{"formula": "BaPb2S3", "sg": "No. 63", "xc": "r2SCAN+rVV10", "averaged effective mass of the heavier carrier type (electron or hole) [m_e]": 0.33}
{"formula": "LiAsTe2", "sg": "No. 227", "xc": "DFT-r2SCAN", "averaged effective mass of the heavier carrier type (electron or hole) [m_e]": 0.37}
{"formula": "calcium scandium oxide", "sg": "No. 227", "xc": "DFT-r2SCAN", "averaged effective mass of the heavier carrier type (electron or hole) [m_e]": 1.88, "average effective mass m* of the heavier charge carrier relative to that of the lighter one": 2.02}
{"formula": "Sr2AlNbO6", "sg": "Fm-3m", "xc": "r2SCAN+rVV10", "averaged effective mass of the heavier carrier type (electron or hole) [m_e]": 1.76, "average effective mass m* of the heavier charge carrier relative to that of the lighter one": 1.55}
{"formula": "GaSeCl", "sg": "Pnnm", "xc": "r2SCAN+rVV10", "averaged effective mass of the heavier carrier type (electron or hole) [m_e]": 2.26, "average effective mass m* of the heavier charge carrier relative to that of the lighter one": 7.01}
{"formula": "InGa3AsP3", "sg": "No. 38", "xc": "r2SCAN+rVV10", "averaged effective mass of the heavier carrier type (electron or hole) [m_e]": 0.29}
{"formula": "Sr3PbSe4", "sg": "No. 221", "xc": "r2SCAN+rVV10", "averaged effective mass of the heavier carrier type (electron or hole) [m_e]": 0.20}
{"formula": "cubic cadmium peroxide", "xc": "r2SCAN+rVV10", "averaged effective mass of the heavier carrier type (electron or hole) [m_e]": 2.41, "average effective mass m* of the heavier charge carrier relative to that of the lighter one": 1.99}
{"formula": "YNiSb", "sg": "F-43m", "xc": "r2SCAN+rVV10", "averaged effective mass of the heavier carrier type (electron or hole) [m_e]": 0.68}
{"formula": "Li2HfI6", "sg": "No. 148", "xc": "r2SCAN+rVV10", "averaged effective mass of the heavier carrier type (electron or hole) [m_e]": 2.13, "average effective mass m* of the heavier charge carrier relative to that of the lighter one": 1.88}
{"formula": "lakargiite (calcium zirconium trioxide)", "xc": "DFT-r2SCAN", "averaged effective mass of the heavier carrier type (electron or hole) [m_e]": 2.71, "average effective mass m* of the heavier charge carrier relative to that of the lighter one": 2.72}
{"formula": "double perovskite barium calcium tungsten oxide", "sg": "No. 225", "xc": "DFT-r2SCAN", "averaged effective mass of the heavier carrier type (electron or hole) [m_e]": 2.52, "average effective mass m* of the heavier charge carrier relative to that of the lighter one": 2.87}
{"formula": "Tl2Ba2O5", "sg": "Pnma", "xc": "DFT-r2SCAN", "averaged effective mass of the heavier carrier type (electron or hole) [m_e]": 1.06}
{"formula": "RbI2Cl", "sg": "R3m", "xc": "r2SCAN+rVV10", "averaged effective mass of the heavier carrier type (electron or hole) [m_e]": 1.41, "average effective mass m* of the heavier charge carrier relative to that of the lighter one": 1.40}
{"formula": "Sr2PbSe3", "sg": "No. 164", "xc": "r2SCAN+rVV10", "averaged effective mass of the heavier carrier type (electron or hole) [m_e]": 0.59}
{"formula": "Na3SbSe3", "sg": "No. 198", "xc": "DFT-r2SCAN", "averaged effective mass of the heavier carrier type (electron or hole) [m_e]": 5.60, "average effective mass m* of the heavier charge carrier relative to that of the lighter one": 3.66}
{"formula": "Cs2Ge2IBr5", "sg": "No. 6", "xc": "r2SCAN+rVV10", "averaged effective mass of the heavier carrier type (electron or hole) [m_e]": 0.16}
{"formula": "InGa2Se3", "sg": "No. 8", "xc": "DFT-r2SCAN", "averaged effective mass of the heavier carrier type (electron or hole) [m_e]": 0.49}
{"formula": "CdP4", "sg": "P21/c", "xc": "DFT-r2SCAN", "averaged effective mass of the heavier carrier type (electron or hole) [m_e]": 0.55}
{"formula": "BaSbO3", "sg": "No. 225", "xc": "DFT-r2SCAN", "averaged effective mass of the heavier carrier type (electron or hole) [m_e]": 0.62}
{"formula": "PbHfS3", "sg": "Pnma", "xc": "r2SCAN+rVV10", "averaged effective mass of the heavier carrier type (electron or hole) [m_e]": 1.00}
{"formula": "NaCdP", "sg": "No. 62", "xc": "DFT-r2SCAN", "averaged effective mass of the heavier carrier type (electron or hole) [m_e]": 0.61}
{"formula": "Cs3SbO3", "sg": "No. 198", "xc": "DFT-r2SCAN", "averaged effective mass of the heavier carrier type (electron or hole) [m_e]": 4.45, "average effective mass m* of the heavier charge carrier relative to that of the lighter one": 1.85}
{"formula": "iodine(III) chloride", "sg": "No. 2", "xc": "r2SCAN+rVV10", "averaged effective mass of the heavier carrier type (electron or hole) [m_e]": 1.96, "average effective mass m* of the heavier charge carrier relative to that of the lighter one": 1.84}